First-principles data

Calculations on CSi$_{2}$Y$_{4}$ (C2/m, #12) with r2SCAN yield a d(log moment)/d(log volume) of -0.31 and a K of 75.6 GPa. With r2SCAN, we obtain for FeGa$_{2}$Rh$_{4}$Sc (P4/mmm, #123) a d(log moment)/d(log volume) of 0.44 and a K of 198 GPa.